Calculated properties

At the r2SCAN+rVV10 level, SrCaBi4 (Pm) shows a position of the reflectivity dip of 490 nm and a dip reflectivity R_dip of 49 %.
At the r²SCAN level, Mg6AgSn (P-6m2) shows a position of the reflectivity dip of 700 nm and a dip reflectivity R_dip of 75 %.
At the r²SCAN level, MgHfCuIn (P4mm) shows a position of the reflectivity dip of 700 nm and a dip reflectivity R_dip of 51 %.
According to r²SCAN, HfRuPtCu (Pmmm) has a position of the reflectivity dip of 740 nm and a dip reflectivity R_dip of 51 %.
According to r²SCAN, LuPtIn (P-62m) has a position of the reflectivity dip of 670 nm and a dip reflectivity R_dip of 44 %.
According to r²SCAN, Sc5Cu4Ag (P4/mmm) has a position of the reflectivity dip of 470 nm and a dip reflectivity R_dip of 29 %.
At the r²SCAN level, Ba2Mg3AuSn4 (P-4m2) shows a position of the reflectivity dip of 650 nm and a dip reflectivity R_dip of 42 %.
According to r²SCAN, ThPu2C2 (R-3m) has a position of the reflectivity dip of 450 nm and a dip reflectivity R_dip of 37 %.
According to r²SCAN, Cu3SeS (P63mc) has a position of the reflectivity dip of 700 nm and a dip reflectivity R_dip of 5 %.
At the r²SCAN level, Sc2MgPd5 (Pbam) shows a position of the reflectivity dip of 720 nm and a dip reflectivity R_dip of 56 %.
At the r2SCAN+rVV10 level, Sr2Ag3InSb4 (P-4m2) shows a position of the reflectivity dip of 660 nm and a dip reflectivity R_dip of 39 %.
According to r²SCAN, Ta2ZnC (P63/mmc) has a position of the reflectivity dip of 420 nm and a dip reflectivity R_dip of 40 %.
At the r²SCAN level, Zr2NiSiP (P63/mmc) shows a position of the reflectivity dip of 480 nm and a dip reflectivity R_dip of 41 %.
According to r²SCAN, HfZrC (C2/m) has a position of the reflectivity dip of 440 nm and a dip reflectivity R_dip of 34 %.
According to r2SCAN+rVV10, BaPd2Sb (Pmmn) has a position of the reflectivity dip of 400 nm and a dip reflectivity R_dip of 28 %.
At the r²SCAN level, Sc2MgRh (Fm-3m) shows a position of the reflectivity dip of 560 nm and a dip reflectivity R_dip of 36 %.